Calculated properties

Crystal, Space group, Method, Result
H1 S1 Ti1, P-6m2, r2SCAN meta-GGA, mass per unit volume 4.19 g/cm3; signed distance to the hull of all other phases (positive above) 128 meV/atom; atomisation energy per atom 4.30 eV per atom; density of states at the Fermi level 0.65 per eV per atom
B2 Be1 O4, Pc, r2SCAN meta-GGA, mass per unit volume 3.20 g/cm3; signed distance to the hull of all other phases (positive above) 37 meV/atom; atomisation energy per atom 6.60 eV per atom
lithium zinc tantalum nitride LiZn3TaN4, C2/m, r2SCAN meta-GGA, mass per unit volume 7.00 g/cm3; atomisation energy per atom 4.19 eV per atom
barium yttrium indium silicide BaY3InSi2, P21/c, r2SCAN meta-GGA, mass per unit volume 4.84 g/cm3; signed distance to the hull of all other phases (positive above) 46 meV/atom; atomisation energy per atom 4.43 eV per atom; density of states at the Fermi level 0.54 per eV per atom